First-principles data

According to r2SCAN, triclinic Mn2RuIr6 (space group P-1, triclinic) has a Drude plasma frequency of 2.58 eV, a v_F,rms of 1.96 ×10⁵ m/s, a resistivity–mean free path product (ρλ) of 16.1 ×10⁻¹⁶ Ω m², a minimum plasma energy ħω_p of 2.38 eV, a Drude plasma energy (maximum over directions) of 2.81 eV and a resistivity–mean free path product along the best axis of 13.9 ×10⁻¹⁶ Ω m².
At the r2SCAN level, tetragonal Ti2TaIn (space group P4/mmm, tetragonal) shows a Drude plasma frequency of 3.32 eV, a v_F,rms of 3.49 ×10⁵ m/s, a resistivity–mean free path product (ρλ) of 16.4 ×10⁻¹⁶ Ω m², a minimum plasma energy ħω_p of 1.96 eV, a Drude plasma energy (maximum over directions) of 3.82 eV and a resistivity–mean free path product along the best axis of 12.8 ×10⁻¹⁶ Ω m².